Computed values

PET-OMat-S (machine-learned potential) gives a neutral Cu interstitial in MgIn2Se4 [P-42m] (28-atom cell, from the pure elements) an energy of formation of 0.1 eV.

HSE predicts that CdMgO5Zn3 [P1] has a computed band-gap energy of 2.4 eV.

r²SCAN predicts that AlCu3Ga2Te6 [P31m] has an average DOS within approximately ±0.4 eV of the Fermi level of 0.218 states/eV per atom, a modulus of rigidity (Hill average) of 21.12 GPa, a polycrystalline Young's modulus (Hill) of 55.74 GPa, a mixing energy relative to CuGaTe2 and CuAlTe2 in the P3m1 structure of -0.266 meV/atom, a νH of 0.320 and a polycrystalline longitudinal elastic wave velocity vl of 3.762 km/s.

optB86b-vdW predicts that Mg2RhSi [P63/mmc] (remark: doubtful) has an average DOS within approximately ±0.4 eV of the Fermi level of 0.223 states/eV per atom.

HISS+SOC predicts that Ge3Se4Sn2Te(010) surface [Cm] (8.2 Å slab) has a computed band-gap energy of 1.2 eV.

HSE06+D3(BJ) predicts that an O atom occupying a S lattice site (site 1 of 2) in S2Se5TeZr4 [P3m1] (sublattice concentration 1/6) (remark: doubtful) has an average DOS within approximately ±0.4 eV of the Fermi level of 0.120 states/eV per atom.

PET-OMat-S (machine-learned potential) predicts that the neutral Ga vacancy in AlGa2Hf2 [P4/mbm] (40-atom cell, μi = μi(pure element)) has an energy of formation of 1.6 eV.

HSE predicts that an Y atom occupying a Ba lattice site in BaZrO3 (barium zirconium oxide) [I4/mcm] (sublattice concentration 1/8) has a substitution energy E_sub of 1.7 eV.

WC gives Fe3GeSn2 [P6/mmm] (remark: not the ground state) an average DOS within approximately ±0.4 eV of the Fermi level of 0.869 states/eV per atom, a spin polarization near the Fermi level of -27.96 % and a maximum local spin moment of 1.926 μ_B.

PET-MAD-S 1.6 (machine-learned potential) gives S3Sc6Se2(010) surface [C2/m] (5.5 Å slab) a surface energy σ of 1.1 J m⁻².

r2SCAN+D3(BJ)-ATM predicts that Sb substituting for Cd in Cu2CdSiS2Se2 [C2] (1 in 4) (remark: doubtful: the moment doesn't fit the electron count, so bands are partly filled on this k-mesh) has a net spin magnetic moment per cell of 0.778 μ_B and a maximum local spin moment of 0.258 μ_B.

GGA-PBEsol gives a Si atom occupying an In lattice site in CrInO6Sr3 [R-3c] (sublattice concentration 1/4) (remark: not the ground state; doubtful: the moment doesn't fit the electron count, so bands are partly filled on this k-mesh) a net spin magnetic moment per cell of 11.52 μ_B and a maximum local spin moment of 2.369 μ_B.

LDA predicts that Cl6PoRb2(101) surface [I4/m] (11.9 Å slab) has a valence band maximum below the vacuum level of 7.0 eV.

r²SCAN predicts that a (110) film of Sc4RhGa3 (about 9 Å thick, with Al for the outermost Ga) has a work function Φ of 3.8 eV.

r2SCAN+rVV10 predicts that a neutral interstitial O atom in AlCo2Zr2 [P4/mbm] (cell size N_atoms = 30) has an average DOS within approximately ±0.4 eV of the Fermi level of 0.795 states/eV per atom.

HSE gives Zr4NiGa [I422] an average DOS within approximately ±0.4 eV of the Fermi level of 0.838 states/eV per atom.

rVV10 gives an ultrathin sheet of PtS2Se2Ta [Cm] (layer count 3) (remark: doubtful) a work function Φ of 4.9 eV.

LDA (VWN) predicts that the (110) surface of Mg3Gd [Fm-3m] (7.7 Å film) (remark: not the ground state) has a net magnetization of 1.9 μB per atom.

GGA-PBEsol predicts that a P atom occupying a C lattice site (site 4 of 4) in C7Ta5V2 [R-3m] (dopant: P, 4.76%) has an average DOS within approximately ±0.4 eV of the Fermi level of 0.379 states/eV per atom.

GGA-PBEsol gives AlRu6Ti5 [Immm] an average DOS within approximately ±0.4 eV of the Fermi level of 0.348 states/eV per atom.

HISS gives Co2N [Pnnm] a computed band-gap energy of 0.0 eV.

r²SCAN predicts that the (11-20) surface of CoPdSi4 [R-3m] (5.8 Å film) (remark: doubtful: the cell's symmetry or starting geometry may have kept it from a lower structure) has an average DOS within approximately ±0.2 eV of the Fermi level of 0.450 states/eV per atom.

r²SCAN gives the (101) facet of Y2Ti2O5S2 (yttrium titanium oxysulfide) [I4/mmm] (3.7 Å slab) a valence band maximum below the vacuum level of 6.1 eV.

PET-OMat-S (machine-learned potential) predicts that WMnNi2 [I4/mmm] has an average volume per atom of 12 Å³/atom.

GGA-PBEsol gives CoInRhSc(110) surface [F-43m] (11.0 Å slab) a surface energy σ of 1.7 J m⁻².

r²SCAN predicts that the neutral Ag vacancy (next to 6 Ag and 6 Cu) in Ag7Cu2 [R-3] (cell size N_atoms = 36) has a mean radial displacement of the defect's first coordination shell (positive outward) of -0.013 Å and a largest displacement magnitude among host-lattice atoms of 0.204 Å.

PET-OMAD-S (machine-learned potential) predicts that As4Ca5P4(010) surface [C2/m] (12.1 Å slab) has a surface energy σ of 0.6 J m⁻².

HISS gives a Ge atom occupying a Si lattice site (site 2 of 2) in BaSi2 (barium silicide) [C2/m] (sublattice concentration 1/16) (remark: doubtful: the average over energy may be far from the value at the Fermi level itself, and can even change the other way) an average DOS within approximately ±0.4 eV of the Fermi level of 0.277 states/eV per atom.

HISS gives Br3CsIn(10-10) surface [R-3] (7.0 Å slab) a computed band-gap energy of 2.2 eV.

HSE predicts that the (100) facet of IrB (iridium monoboride) [Cmcm] (10.1 Å slab) (remark: doubtful: it includes the strain energy of another functional's geometry) has a surface energy σ of 2.7 J m⁻².

optB88-vdW predicts that BTiZr [Cm] (remark: doubtful: it includes the strain energy of another functional's geometry) has a formation energy per atom of -0.4 eV atom⁻¹.

r²SCAN gives Ba2Bi2O2Te3 [C2/m] (remark: doubtful) an average electron effective mass of 0.28 m0.